Q: What does r²SCAN+rVV10 give for the band of the wag of CH2 bonded to C and Si (mixed with the rock of CH3 bonded to C; one mode per cell) at the reacting site before the step O-H* + O-Si(nPr)Cl2* → (O)2Si(nPr)Cl* + HCl (earlier: Si(nPr)Cl3 binds at O-H and loses Cl as HCl) on a-SiO2 terminated by OH at an areal density of 4.1 nm⁻² (A_cell = 1.5 nm²) (remark: such values missed their lab check in r2SCAN+rVV10; one small patch, and a learned potential made the glass)?
A: The harmonic frequency ω is 1224 cm⁻¹ and the ω_harm (D in place of H) is 1010 cm⁻¹.